LAK run on Mg₂Pb [Pnma, orthorhombic], r2SCAN structure, axes b < a < c finished: v_F (Fermi-surface average) = 7.87 ×10⁵ m/s
PBEsol run on Ti5Si3 [P63/mcm], r2SCAN structure finished: v_F (Fermi-surface average) = 2.72 ×10⁵ m/s
r²SCAN run on SrAg₂Ge₂ [I4/mmm, tetragonal], r2SCAN structure finished: v_F (Fermi-surface average) = 9.10 ×10⁵ m/s
r²SCAN run on NaMo6Se8 [R-3], r2SCAN structure finished: v_F (Fermi-surface average) = 1.75 ×10⁵ m/s
r²SCAN run on Y2Rh3Sn5 [Cmc21], r2SCAN structure, axes a < c < b finished: v_F (Fermi-surface average) = 4.82 ×10⁵ m/s
HSE06 run on Sr₂Bi₃ [Pnna, orthorhombic], r2SCAN structure, axes c < b < a (remark: without dispersion, so weakly bound layers or chains may lie too far apart) finished: v_F (Fermi-surface average) = 7.71 ×10⁵ m/s
r²SCAN run on LaMg₂Cu₉ [P6₃/mmc, hexagonal], r2SCAN structure finished: v_F (Fermi-surface average) = 4.79 ×10⁵ m/s
HSE06 run on MgCu2-type BaPt₂, r2SCAN structure finished: v_F (Fermi-surface average) = 4.54 ×10⁵ m/s
PBEsol run on L12 Ni₃Si, r2SCAN structure finished: v_F (Fermi-surface average) = 1.78 ×10⁵ m/s
HSE06 run on LiTl [Pm-3m], r2SCAN structure finished: v_F (Fermi-surface average) = 15.0 ×10⁵ m/s
HSE06 run on Hf₅ZnSb₃ [P6₃/mcm, hexagonal], r2SCAN structure finished: v_F (Fermi-surface average) = 4.61 ×10⁵ m/s
PBEsol run on NaBa₂O [Cmme, orthorhombic], r2SCAN structure, axes a < c < b (remark: without dispersion, so weakly bound layers or chains may lie too far apart) finished: v_F (Fermi-surface average) = 4.27 ×10⁵ m/s
LAK run on SrCu₂Si₂ [I4/mmm, tetragonal], r2SCAN structure finished: v_F (Fermi-surface average) = 8.55 ×10⁵ m/s
LAK run on Mg₂Ni₃Si Laves phase, r2SCAN structure finished: v_F (Fermi-surface average) = 4.82 ×10⁵ m/s
LAK run on Nb₂CP MAX phase, r2SCAN structure finished: v_F (Fermi-surface average) = 6.75 ×10⁵ m/s
PBEsol run on YIrGe [Pnma, orthorhombic], r2SCAN structure, axes b < a < c finished: v_F (Fermi-surface average) = 4.12 ×10⁵ m/s
HSE06 run on CaPdIn [Pnma, orthorhombic], r2SCAN structure, axes b < a < c finished: v_F (Fermi-surface average) = 7.47 ×10⁵ m/s
r2SCAN + spin-orbit coupling run on ScPtZn [Cmcm, orthorhombic], r2SCAN structure, axes a < c < b finished: v_F (Fermi-surface average) = 6.09 ×10⁵ m/s
HSE06 run on Li₂PtIn [F-43m, cubic], r2SCAN structure finished: v_F (Fermi-surface average) = 11.2 ×10⁵ m/s
r2SCAN + spin-orbit coupling run on MoCoB [Pnma, orthorhombic], r2SCAN structure, axes b < a < c finished: v_F (Fermi-surface average) = 2.66 ×10⁵ m/s
r2SCAN + spin-orbit coupling run on CsHgBr₃ [Pm-3m, cubic], r2SCAN structure (remark: without dispersion, so weakly bound layers or chains may lie too far apart) finished: v_F (Fermi-surface average) = 4.97 ×10⁵ m/s
HSE06 run on Ca [Im-3m, cubic], r2SCAN structure (remark: the lattice has imaginary phonons at 295 K in one or more functionals) finished: v_F (Fermi-surface average) = 7.16 ×10⁵ m/s
LAK run on antiperovskite Y₃AlC, r2SCAN structure (remark: its Fermi surface is small, so slight doping could change this greatly) finished: v_F (Fermi-surface average) = 3.15 ×10⁵ m/s
HSE06 run on LiMgPdSb [F-43m, cubic], r2SCAN structure (remark: the lattice has imaginary phonons at 295 K in one or more functionals) finished: v_F (Fermi-surface average) = 6.68 ×10⁵ m/s